r2SCAN-D4//ωB97X-D3(BJ) run on the gas-phase reaction HfCp2Cl2 + Si(NH2)4 → Hf(NH2)Cp2Cl + SiCl(NH2)3, second reactant: a molecular model of an amino group; surface modeled: silicon nitride (remark: not checked against measurements) finished: 298 K reaction enthalpy = 50.6 kJ/mol
PBEsol run on single F atom adsorbed on monolayer 1T-HfS2 (remark: not checked against measurements) finished: adsorption energy referenced to the isolated gas-phase atom (negative if bound) = -3.093 eV
ωB97M-V/SMD//B3LYP-D4 run on the aqueous cleavage of the Ti-O bond of Ti(OH)3-OTi(OH)3 (a cluster model of TiO2) by NH2OH (by its O), 3 further explicit waters, etchant at 1 mol/L, a path on which the metal first binds the new group (remark: this method missed its lab check; includes the metal's uptake of water; the metal may hold too few waters; forms with a further bridge, which can be much lower, were left out) finished: relative electronic energy of the pre-reactive complex (separated reactants set to zero) = -76.8 kJ/mol, ΔE_elec of TS1 (Ti–O formation, H transfer) vs. separated reactants = -72.4 kJ/mol, ΔE_elec (separated reactants → INT, bond intact, new metal-bound group other than H2O) = -99.2 kJ/mol, ΔE_elec of the Ti–O bond-breaking transition state TS2 vs. separated reactants = -62.4 kJ/mol, electronic energy of the exit-channel complex relative to the separated-reactant asymptote = -75.6 kJ/mol
PBEsol run on single Sn atom adsorbed at a close-packed step of Ta(110) finished: distance to the nearest Ta atom at the step's foot = 2.86 angstrom, Bader net atomic charge at the bottom of the step = -0.45 e, absolute Hirshfeld spin magnetic moment at the base of the step = 0.00 Bohr magnetons
optB86b-vdW run on single HfSe2 sheet placed on a single polar sheet of CuBiP2Se6, √3×√3 on 1×1 cells, relative rotation 30°, lattice mismatch taken up by the polar layer, on switching its dipole from away from HfSe2 to toward it (remark: not checked against measurements) finished: electrostatic potential step change, top minus bottom vacuum = 0.628 V, shift in CB offset, HfSe2 edge minus polar-layer edge = -0.344 eV, change in the atom-averaged electrostatic potential difference V(HfSe2) − V(polar layer) = 0.314 V
HSE06 ΔSCF on r2SCAN+rVV10 geometries run on bare β-Ga2O3(010), N atom (in C2H6N; bonded to 2 C, and to Ga of the surface) of reacted SiH(NMe2)3 (split into C4H12N2Si (on Ga and O), H (on Ga) and C2H6N (on Ga)), coverage 0.73 per nm² (remark: its lab check passed, but had no case like this; the surface is metastable, as it has a lower form; other products may be lower) finished: BE(N 1s) relative to E_vac of the surface prior to adsorption (single-line experimental calibration) = 403.57 eV
r2SCAN ΔSCF run on o-Hf0.5Zr0.5O2 layer with TiN(111) contacts on both sides and a surplus of 5.6 O atoms per nm², Hf atom (bonded to 6 O at 2.05 to 2.43 Å and 1 N at 2.09 Å; bonded to the added N; 2.8 Å into the orthorhombic Hf0.5Zr0.5O2 from the electrode's outer plane that the polarization points towards) at N on O's site (1.5 Å outside the electrode's outer plane that the polarization points towards) in a stack (remark: atoms' shifts narrowly missed their lab check; one small model of the interface; the oxide has a head-to-head domain wall; a final state screened by an electron from the metal, up to 1 eV under the poorly screened one; the oxide's binding energies are probably too high) finished: Hf 4f chemical shift with respect to HfF4 vapour (solid's binding energy from the Fermi level, vapour's from the vacuum level) = -8.56 eV
one-shot HSE06 on r2SCAN+rVV10 orbitals and geometries run on unsupported 6-cation-layer (010) slab cleaved from ferroelectric o-HfO2 (Pca21), polar axis c, 2×1 cell, bare, doped with 2 Al for Hf and 1 O vacancy per 53 Å² cell, dopants in the second cation layer at the face with the higher vacuum level before doping (remark: not checked against measurements; the k-mesh can miss a band edge) finished: IP at the higher-vacuum-level face (pre-doping) = 8.53 eV, IP (face with the lower vacuum level prior to doping) = 8.89 eV, EA, face with the higher undoped vacuum level = 3.09 eV, EA at the face with the lower vacuum level prior to doping = 3.45 eV, calculated bandgap energy (counting any surface states) = 5.4 eV
PBEsol on rescaled r2SCAN geometries run on TaSi2 (P6222), bound Cl–vacancy pair, with the vacancy on the Ta site,, Cl with 5 Si and 1 Ta neighbors, incl. vacancy formation, μ_Cl from HCl with H2 released, μ_Ta from pure Ta (remark: not checked against measurements) finished: solution energy E_sol excluding zero-point energy = 6.24 eV, solution energy E_sol with r²SCAN ZPE = 6.24 eV
optB88-vdW//rev-vdW-DF2 run on reaction Al(CH3CH(CH2)CH3)2* + Ni(tmeda)Cl2* → Al(CH3CH(CH2)CH3)2Cl* + Ni(tmeda)Cl* on Al-terminated NiAl(100), tmeda: tetramethylethylenediamine (remark: the same calculation in rev-vdW-DF2 missed its lab check; the saddle has no imaginary mode on a rigid slab; the barrier may be far too high, as the path may not begin at the reactant's lowest pose) finished: energy barrier measured from the isolated adsorbed reactants = 0.94 eV
r2SCAN run on In-Ga-Zn oxide (amorphous, 2:3:1 metal atomic ratio), Ga atom (bonded to 5 O; 3.31 Å from the defect) at interstitial H (charge -1; as H on metal; nearest metals Zn at 1.7 Å, Ga at 2.0 Å, In at 2.2 Å, In at 2.3 Å and Zn at 2.9 Å) (remark: not checked against measurements; a learned potential made the glass; usually not the lowest form at this charge; without the cell's charged background, about 0.2 eV higher per unit of positive charge; with the core hole its sign may differ) finished: initial-state Ga 1s core-level shift (CLS) from the mean Ga binding energy in the defect-free film = -0.35 eV, defect-induced initial-state shift in the Ga 1s binding energy of the same atom = -0.03 eV
LDA run on Pca2₁ ZrO2 with Al on 3.12% and V on 3.12% of the cation sites, stress-free, one SQS (Zr30AlVO64), homogeneous switching, polar layers become spacers and spacers become polar (remark: not checked against measurements) finished: ferroelectric switching barrier = 19.8 meV per formula unit, energy of the polarization-reversed state with respect to the starting state, for a fixed dopant arrangement = -2.1 meV per formula unit, Ps = ΔP/2 along the c axis = 49.9 μC/cm2
PBEsol run on a single Os adatom on Pt(100) (remark: the same calculation in r2SCAN+rVV10 missed its lab check on metal adatoms; the adatom is metastable, as it's lower once it enters or rearranges the surface) finished: adsorption energy referenced to the isolated gas-phase atom (negative if bound) = -7.287 eV
B3LYP-D4/C-PCM run on fifth transition state in the aqueous cleavage of the Ge-O bond of Ge(OH)F2-OSiH3 (a cluster model of SiGe's oxide) by H2O2 (keeping its O-O bond), 3 further explicit waters, etchant at 1 mol/L, associative path; at this point: Ge-O breaks finished: internuclear distance of the scissile Ge–O bond to the leaving group = 2.736 angstrom, modulus of the imaginary frequency ωi = 70 cm^-1
HSE06 on r2SCAN geometries run on amorphous Ga-Zn oxide (Ga:Zn = 2:1), Ga atom (bonded to 4 O; 3.72 Å from the defect) at an O vacancy holding one H (charge +1; as H on metal; the missing O was bonded to 2 Ga and 1 Zn; nearest metals Ga at 1.8 Å, Zn at 2.1 Å, Ga at 2.7 Å, Ga at 3.6 Å and Ga at 3.6 Å) (remark: such values missed their lab check; a learned potential made the glass) finished: ⁷¹Ga quadrupolar coupling constant C_Q = 24.8 MHz
PBEsol run on zinc-blende Ge0.5Si0.5, Rh-for-Ge substitution, ordered model, charge q = 0, spin moment 1 μB (remark: rough, as its electronic state depends on the k-points) finished: on-site spring constant k_min of rhodium in the most compliant direction = 14.1 eV/Å², on-site force constant of Rh along the intermediate principal axis = 14.1 eV/Å², largest eigenvalue of the on-site force-constant matrix of Rh = 16.6 eV/Å²
LC-ωPBE-D3(BJ)/SMD//B3LYP-D4 run on the aqueous cleavage of the Si-O bond of Si(OH)3-OH by F⁻, 4 further explicit waters, etchant at 1 mol/L, associative path (remark: this method missed its lab check; the change with temperature is unreliable) finished: log10 k (Eyring, per bond, k in s⁻¹, 80 °C, 1 M etchant) = -0.8
HISS run on anatase TiO2 (I41/amd), Sc on Ti's site, net spin 0 μB at charge +1 and 1 μB at charge 0 (remark: the same atoms are lower as another defect; the spin is unsure; may be a broken-symmetry spin state; the carrier changes its orbital on the way; the host also self-traps holes; such barriers missed their lab check, and real ones can be far lower) finished: Eb (Marcus), hole capture, q = 0 = 0.02 eV
r2SCAN run on regular Al atom (as a self-trapping site) near the interface of amorphous Al2O3 on amorphous InGaZn4O7, 3.7 Å into the amorphous Al2O3 from interface 2, at a site bonded to 4 O, Fermi level at the VBM of amorphous InGaZn4O7 (remark: one site in one model; not checked against measurements) finished: ΔEf for charge 0 relative to the neutral site as built = 0.00 eV
PBEsol run on orthorhombic (oIII, Pca2_1) Hf0.5Zr0.5O2 with 1.56% of its oxygen sites left vacant without charge compensation, epitaxially strained to the (111) plane of the polar phase at +2% biaxial strain, in its own lowest-energy orientation, single Hf16Zr16O63 SQS (remark: not checked against measurements) finished: shortest lattice parameter of the pseudocubic cell = 5.077 angstrom, intermediate axis length of the pseudocubic unit cell = 5.081 angstrom, long-axis lattice parameter of the pseudocubic cell = 5.288 angstrom
HSE06 run on sapphire (Al2O3), complex of an interstitial H atom and a Zn-for-Al substitution, global-minimum configuration found for each charge state (remark: the supercell may bias an open shell's anisotropy; not checked against measurements) finished: thermodynamic transition level ε(+2/+1) relative to the valence band maximum at a hydrostatic volumetric strain of -1.5% = 0.319 eV, thermodynamic transition level ε(+2/+1) relative to the valence band maximum at a hydrostatic volumetric strain of +1.5% = 0.427 eV, (+2/+1) charge transition level above the VBM at -2% biaxial strain in the (001) plane = 0.187 eV, (+2/+1) charge transition level above the VBM at +2% biaxial strain in the (001) plane = 0.327 eV, CTL (+2/+1) from the valence band edge at -1% strain, [100] uniaxial loading, most favourable orientation = 0.328 eV, CTL (+2/+1) from the valence band edge at +1% strain, [100] uniaxial loading, most favourable orientation = 0.342 eV
r2SCAN+rVV10 run on hydroxylated monoclinic ZrO2(001), with 7.5 bridging OH per nm², reaction O-Zr(C5H5)(NMe2)2* + H2O → O-Zr(C5H5)(NMe2)(OH)* + HNMe2 (co-reactant's ligand exchange; following O-H* + ZrCp(NMe2)3 → O-Zr(C5H5)(NMe2)2* + HNMe2; the grafted Zr is bonded to two O and one OH of the surface), 1.07 nm² cell finished: calculated thin-slab band gap including surface states after the reaction and removal of any gaseous product = 3.10 eV
RPBE on rescaled r2SCAN geometries run on Al3Pd2 (P-3m1), freestanding 1.05 nm (11-20) film, 5-monolayer film, J ∥ [0001], 300 K (remark: not checked against measurements) finished: ballistic conductance per unit width = 6.23 G₀/nm, ballistic electrical conductance divided by cross-section area = 0.452 ×10¹⁵ S/m², ballistic G/A as a fraction of the bulk value = 0.991, fraction of bulk conductivity at the same constant scattering time = 0.775
ωB97M-V//r2SCAN+rVV10 run on EtOH adsorbed on bare diamond(100), with symmetric dimers (2×1), coverage 0.99 per nm², reacted: split into C2H5O (on C) and H (on C), 1 O-H bond opened (remark: the same calculation in r2SCAN+rVV10 missed its lab check; other products may be lower) finished: energy change on reactive adsorption of the gas-phase molecule (negative if exothermic) = -3.64 eV